Simulation summary

| compound | symmetry | system | experiment | theory | remark | result |
|---|---|---|---|---|---|---|
| In3AlNSb3 | P3m1 | on the lattice of In3AlNAs3 | - | MS-B86bl | - | density of states within about 0.2 eV of the Fermi level 0.143 states/eV per atom |
| InAlTe3 | Pm-3m | - | - | LAK | - | volume 33.2 Å³ per atom |
| hexagonal Mn3Si | #194 | - | Mn3Si (cubic, Fm-3m): density = 6.6 g/cm³ (theoretical density) | GGA-PBEsol | not the ground state | density 7.323 g/cm³; mean distance to the nearest neighbour 2.470 Å; lattice constant a 4.998 Å; lattice constant c 4.043 Å; mean distance from the Si site to its 12 nearest neighbours 2.498 Å |
| monoclinic Cd4Zn2Se3Te3 | #8 | - | - | HSE | - | electron effective mass 0.11 electron masses |
| orthorhombic WSnS4 | #51 | - | - | PET-OMat-S (machine-learned potential) | - | lowest optical phonon at the zone centre (negative if imaginary) 29.19 cm⁻¹ |
| tetragonal Nb2BiKO6 | #121 | - | - | DFT-LDA | - | density of states within about 0.2 eV of the Fermi level 0.317 states/eV per atom |
| monoclinic C5H5BO4 | #14 | +2.4% biaxial strain in the (001) plane, other dimensions held | - | vdW-DF | - | hole mass (harmonic mean over directions) 2.882 m_e |
| hexagonal ordered CdW0.5Mo0.5N2 | #187 | - | - | DFT-LDA | - | density of states within about 0.2 eV of the Fermi level 0.133 states/eV per atom |
| tetragonal ScLaMg6 | #123 | - | - | PET-OMAD-S (machine-learned potential) | - | shear modulus (Hill average) 19.85 GPa; Young's modulus (Hill average) 50.61 GPa; elastic constant C11 77.52 GPa; elastic constant C12 3.88 GPa; elastic constant C13 31.63 GPa; elastic constant C33 47.66 GPa |
| CoPd2 | C2/m | spins ferromagnetic | - | r2SCAN-L | - | density of states within about 0.2 eV of the Fermi level 0.984 states/eV per atom; spin polarisation near the Fermi level -74.26 %; largest spin moment on one atom 2.054 μB |
| triclinic NbZnLaBaO6 | #1 | - | - | GW (G0W0 from r2SCAN) | - | theoretical band gap 5.18 eV |
| rhombohedral NbBi2KO6 | #146 | - | - | TASK | - | theoretical band gap 4.04 eV |